Q: What does HSE06 ΔSCF on r2SCAN+rVV10 geometries give for a Br atom (bonded to Sn; accepting an H bond from O; one of 4 alike) of intact adsorbed SnBr4 on hydroxylated α-Al2O3(0001), with 15.3 bridging OH per nm² (coverage 0.73 per nm²) (remark: not checked against measurements; a bond of the surface opens; less sure, as electrons probably drifted into a level that the hole pulls down)?
A: The Br 3d5/2 CLS vs. Sn-bonded Br in gas-phase SnBr4 is -2.64 eV.

Q: What does LC-ωPBE-D3(BJ)/SMD//B3LYP-D4 give for the aqueous reaction H2O2 + H16OSi10 (SMILES O[SiH]1[SiH]2[SiH2][SiH]3[SiH2][SiH]([SiH2]2)[SiH2][SiH]1[SiH2]3) → H2O + H16O2Si10 (SMILES O[Si]1(O)[SiH]2[SiH2][SiH]3[SiH2][SiH]([SiH2]2)[SiH2][SiH]1[SiH2]3) (undissociated solutes at 1 mol L⁻¹ in pure water, no explicit solvent molecules) (remark: checked against only a few measurements)?
A: The free-energy change ΔG from reactants to products at 25 °C is -432.9 kJ mol⁻¹.